## SrGa4O7 [C2/c], (31-1) surface, ending in O over GaO, from the bulk band edges
HSE06 results
electron affinity χ: 3.51 eV

## Cs2PSe5 [P-1], (001) surface, ending in Se over Cs, from the bulk band edges
HSE06 results
electron affinity χ: 3.08 eV

## rhombohedral Y$_{3}$VO$_{6}$ [R$\bar{3}$, No. 148], (11$\bar{2}$0) slab, top layer O, then Y and O, from the bulk band edges
r²SCAN+U results
electron affinity χ: 1.92 eV

## cubic ZnBe$_{3}$Te$_{4}$ [P$\bar{4}$3m, No. 215], (110) slab, top layer Be$_{2}$Te$_{2}$, then ZnBeTe$_{2}$, from the bulk band edges
HSE06 results
electron affinity χ: 2.99 eV

## SrCoRuO6 [P312], (10-11) surface, ending in half a plane of O over 2 O and Ru, from the bulk band edges
HSE06 results
electron affinity χ: 6.10 eV

## hexagonal molybdenum dinitride (MoN$_{2}$) [P6$_{3}$/mmc, No. 194], (0001) slab, top layer N, then Mo, from the bulk band edges
HSE06 results
electron affinity χ: 5.43 eV

## tetragonal Cu$_{2}$GaBSe$_{4}$ [I$\bar{4}$, No. 82], (102) slab, top layer Se, then Cu$_{2}$GaBSe$_{2}$, from the bulk band edges
r²SCAN results
electron affinity χ: 3.82 eV

## Sr2LaTa3O11 [Immm], (001) surface, ending in Sr over 2 O, from the bulk band edges
r²SCAN results
electron affinity χ: 3.14 eV

## orthorhombic Cd$_{2}$GeAs$_{4}$ [Pnma, No. 62], (100) slab, top layer As, then Cd$_{2}$As, from the bulk band edges
r²SCAN results
electron affinity χ: 4.51 eV

## α-zinc orthovanadate, (010) slab, top layer a half layer of ZnO$_{2}$, then VO$_{2}$, from the bulk band edges
r²SCAN results
electron affinity χ: 4.68 eV

## monoclinic CdZnTe$_{2}$ [Cm, No. 8], (11$\bar{1}$) slab, top layer CdZnTe$_{2}$, then CdZnTe$_{2}$, from the bulk band edges
HSE06 results
electron affinity χ: 3.85 eV

## triclinic Ho$_{2}$Cu(SO$_{4}$)$_{2}$(TeO$_{3}$)$_{2}$ [P$\bar{1}$, No. 2], (010) slab, top layer O, then O and Te, from the bulk band edges
HSE06 results
remark: 4f levels left out
electron affinity χ: 4.02 eV

## monoclinic AgCuIn$_{2}$Te$_{2}$Se$_{2}$ [C2, No. 5], (110) slab, top layer Cu, then Se, from the bulk band edges
r²SCAN+rVV10 results
electron affinity χ: 4.98 eV

## orthorhombic sodium metaaluminate (NaAlO$_{2}$) [Pna2$_{1}$, No. 33], (110) slab, top layer NaO, then Na, from the bulk band edges
r²SCAN results
electron affinity χ: 1.22 eV

## K2U3O8(IO3)4 [P-1], (011) surface, ending in K over O, from the bulk band edges
r²SCAN results
electron affinity χ: 3.17 eV

## rhombohedral Ba$_{2}$SrTeO$_{6}$ [R$\bar{3}$, No. 148], (01$\bar{1}$2) slab, top layer O, then 2 Ba, from the bulk band edges
HSE06 results
electron affinity χ: -0.07 eV

## maricite-type AgMgVO$_{4}$, (100) slab, top layer a half layer of Mg, then 3 O, from the bulk band edges
HSE06 results
electron affinity χ: 2.54 eV

## C5H4N2O5Pb [P21/c], (001) surface, ending in H (out of PbH2O) over H (out of PbH2O), O (out of CO2N), H (out of CHON), CON (out of CHON), C3O, CON (out of CO2N), H, PbHO (out of PbH2O), PbHO (out of PbH2O) and H, from the bulk band edges
r²SCAN+rVV10 results
electron affinity χ: 2.81 eV

## monoclinic AgRu(SO$_{4}$)$_{2}$ [C2/m, No. 12], (001) slab, top layer a half layer of Ag, then O, from the bulk band edges
r²SCAN results
electron affinity χ: 4.17 eV

## trigonal Bi$_{2}$Mg$_{4}$O$_{9}$ [P$\bar{3}$c1, No. 165], (0001) slab, top layer Mg, then 3 O, from the bulk band edges
HSE06 results
electron affinity χ: 3.99 eV

## hexagonal lanthanum fluorocarbonate (La(CO$_{3}$)F) [P$\bar{6}$2m, No. 189], (10$\bar{1}$0) slab, top layer O, then C, from the bulk band edges
r²SCAN results
electron affinity χ: 1.35 eV

## tetragonal AgCuIn$_{2}$Se$_{4}$ [I$\bar{4}$, No. 82], (110) slab, top layer CuInSe$_{2}$, then Se, from the bulk band edges
HSE06 results
electron affinity χ: 4.94 eV

## rhombohedral Y$_{6}$ZrO$_{12}$ [R$\bar{3}$, No. 148], (21$\bar{3}$1) slab, top layer O (out of 3 O), then 3 O and O, from the bulk band edges
r²SCAN results
electron affinity χ: 5.84 eV

## monoclinic AgMg$_{2}$InSe$_{4}$ [Cm, No. 8], (001) slab, top layer Se, then Mg, from the bulk band edges
r²SCAN+rVV10 results
electron affinity χ: 5.68 eV